Calculated properties

Crystal, Symmetry, System, Functional, Remark, Formation energy [eV]
SnCdTe2, R-3m, "neutral Te vacancy, 28-atom cell, from the pure elements", optB88-vdW, -, 1.77
tetragonal ordered Cd0.5Zn0.5O, #115, "Zn_{Cd}×, -2.4% biaxial strain in the (001) plane of the ordered structure, 32-atom supercell, referenced to the pure elements", MACE-MPA-0 (machine-learned potential), -, -0.86
Bi3SbS3Te3, -, "neutral S vacancy (next to 4 Bi and 2 Sb) in a sheet, 20-atom cell, from the pure elements", RPBE, -, 1.60
HgCdS2, Cm, "neutral Hg vacancy (site 2 of 3), 36-atom cell, from the pure elements", GGA-PBE, -, 2.64
ZnCdTe2, R3m, "neutral Te vacancy (next to 1 Cd and 3 Zn), 28-atom cell, from the pure elements", WC, doubtful: it includes the strain energy of another functional's geometry, 2.95
Hf3ZrO8, P-42m, "neutral O vacancy (next to 1 Hf and 1 Zr), 48-atom cell, from the pure elements", r2SCAN+rVV10, -, 6.44
monoclinic ordered HfTa1.5Nb0.5C3, #6, "Hf_{Ta}× (site 3 of 3), 24 atoms per supercell, pure elements as reference", SevenNet-0 (machine-learned potential), -, -0.78
rhombohedral YSc2In2N5 (yttrium scandium indium nitride), #166, "In_{Sc}×, 30 atoms per supercell, pure elements as reference", GGA-PBE, doubtful: it includes the strain energy of another functional's geometry, 4.75
monoclinic PtPdTe4 (platinum palladium telluride), #14, "V_{Pd}×, 24 atoms per supercell, pure elements as reference", PET-MAD-S 1.6 (machine-learned potential), -, 0.50
TaMoSe4, P-6m2, "neutral Se vacancy (next to 3 Ta), 24-atom cell, from the pure elements", SCAN, doubtful: it includes the strain energy of another functional's geometry, 2.75
orthorhombic ordered HfSn0.5Ge0.5O4, #71, "V_{O}× (next to 2 Hf and 1 Sn), 36 atoms per supercell, pure elements as reference", MACE-MPA-0 (machine-learned potential), -, 4.78
cubic intermetallic Ta6InPb, #200, "In_{Pb}×, 32 atoms per supercell, pure elements as reference", GGA-PBE, -, -0.59
Y2Sc2Si3, P-6m2, "neutral Si interstitial, 28-atom cell, from the pure elements", r²SCAN, doubtful: it includes the strain energy of another functional's geometry, -0.47
Mo3S4Se2, -, "S_{Se}× (site 2 of 2) in a sheet, 27 atoms per supercell, pure elements as reference", GGA-PBEsol, -, -0.40
rhombohedral Ti2CN, #166, "C_{N}×, 28-atom supercell under +1.5% (0001) biaxial strain ({111} of the parent cubic lattice), pure-element chemical potentials", PET-OMat-S (machine-learned potential), -, 1.81
orthorhombic ordered Zr0.25Ti0.75Si2, #38, "Ti_{Si}× (next to 4 Si, 2 Ti and 2 Zr), 36 atoms per supercell, pure elements as reference", PET-OMat-S (machine-learned potential), -, 0.93
monoclinic ordered TiGe0.5Si1.5, #5, "V_{Si}× (next to 2 Ge, 3 Si and 5 Ti), 36 atoms per supercell, pure elements as reference", GGA-PBEsol, -, 2.49
hexagonal MoSSe, #187, "Se_{Mo}× (next to 6 Se), 24 atoms per supercell, pure elements as reference", PBE+D3(BJ), -, 5.37
cubic ordered Ga0.75Al0.25N, #215, "V_{Al}×, 32 atoms per supercell, pure elements as reference", SevenNet-l3i5 (machine-learned potential), -, 9.06
hexagonal ordered CsMgBr1.5I1.5, #187, "V_{Cs}× (site 2 of 2), 30 atoms per supercell, pure elements as reference", GGA-PBEsol, -, 4.24
CdHg2Zn2Te5, Imm2, "neutral Zn vacancy (site 1 of 2), 30-atom cell, from the pure elements", DFT-LDA, doubtful: it includes the strain energy of another functional's geometry, 2.16
tetragonal ordered TiW0.5Mo0.5Al6, #139, "V_{Ti}×, 32 atoms per supercell, pure elements as reference", PET-OMAD-S (machine-learned potential), -, 2.60
4H-BaRuO3, P63/mmc, "neutral Ba vacancy (site 2 of 2), 40-atom cell, from the pure elements", GGA-PBEsol, doubtful, 5.71
tetragonal LaYP2O8, #119, "V_{P}× (site 1 of 2), 36 atoms per supercell, pure elements as reference", r²SCAN, -, 13.22
rhombohedral ordered ZnSn0.5Ge0.5O3, #146, "Li_{i}×, 40 atoms per supercell, pure elements as reference", GGA-PBE, -, -0.54
monoclinic LiGaSiO4, #12, "V_{Li}×, 28 atoms per supercell, pure elements as reference", GGA-PBEsol, -, 5.20
molybdenite (molybdenum(IV) sulfide), #194, "S_{i}×, 24-atom simulation cell, Mo-rich chemical potentials", PBE+D3(BJ), "doubtful: the cells may differ in a second way, such as a distortion that only some of them made, so their differences needn't come from the stated change", 4.25
rhombohedral silver indium ditelluride, #166, "Te_{In}×, 28 atoms per supercell, pure elements as reference", GGA-PBEsol, -, 0.57
tetragonal ordered Hf0.5Zr0.25Ti0.25O2, #121, "V_{O}× (3-fold site), 24 atoms per supercell, pure elements as reference", GGA-PBE, doubtful, 5.90
monoclinic hafnium dioxide, #14, "Li_{i}×, 24 atoms per supercell, pure elements as reference", r²SCAN, -, 1.55
orthorhombic Mg6CuSb (magnesium copper antimonide), #38, "Cu_{Sb}×, 32 atoms per supercell, pure elements as reference", PET-OMAD-S (machine-learned potential), -, 0.91
trigonal ordered WS1.5Se0.5, #156, "F_{i}×, 24 atoms per supercell, pure elements as reference", PET-MAD-S 1.6 (machine-learned potential), doubtful: it includes the strain energy of another functional's geometry, 1.76